{"formula": "monoclinic Pd2Cu3", "sg": "C2/m", "xc": "PBEsol", "longitudinal sound speed in the polycrystalline material [km s⁻¹]": 4.922, "transverse elastic wave velocity in the polycrystal [km s⁻¹]": 2.284, "θD from elastic constants [K]": 328.0}
{"formula": "cubic ScRhFeCd", "sg": "F-43m", "xc": "PBEsol+SOC", "computed VBM–CBM gap [eV]": 0.00}